Calculated properties

## SnO$_2$ (P42/mnm) heavily doped with W to 1.1×10²¹ cm⁻³ (4.17% substitution of Sn), periodically repeated neutral dopants, lattice constants fixed at the undoped r2SCAN values, no SOC
LAK on r2SCAN geometries results
remark: not checked against measurements; dopant states pin the Fermi level, so the carrier count is an estimate
theoretical mean energy of the majority-spin W d level in the gap (above the valence band edge): 1.67 eV
theoretical bottom of the majority-spin W d level in the gap (above the valence band edge): 1.67 eV
theoretical top of the majority-spin W d level in the gap (above the valence band edge): 1.68 eV
filling of the majority-spin W d level in the gap: 100 %
share on W of the majority-spin W d level in the gap: 72 %